DFT results

α-cristobalite SiO2(101) with 4.9 single silanols per nm², reaction Mg-O-H* + AlMe3 → Mg-O-AlMe2* + CH4 (next cycle's ligand exchange; following O-H* + MgCp2 → O-Mg(C5H5)* + CpH and then O-Mg(C5H5)* + H2O → O-Mg(OH)* + CpH; the grafted Mg is bonded to two O and one OH of the surface), 1.63 nm² cell by transition-state theory on RPBE//r2SCAN+rVV10 (remark: r2SCAN+rVV10 missed its lab check on barriers; the reference surface relaxed to a lower form; the starting fragment isn't quite the equation's; the surface rearranged as it relaxed) => decadic logarithm of the rate of passage over the barrier (s⁻¹ per empty site) starting from gas at 1 Torr and 300 °C -1.8, decadic logarithm of the rate of passage over the barrier (s⁻¹ per empty site) starting from gas at 1 Torr and 400 °C -1.3
amorphous In-Zn mixed oxide with a molar In-to-Zn ratio of 5:1, In atom (bonded to 6 O at 2.05 to 2.62 Å), quenched, defect-free, sample ID 4 by r2SCAN with semicore states (remark: such values missed their lab check, which had only other elements; a learned potential made the glass) => ¹¹⁵In NQCC (C_Q) 322 MHz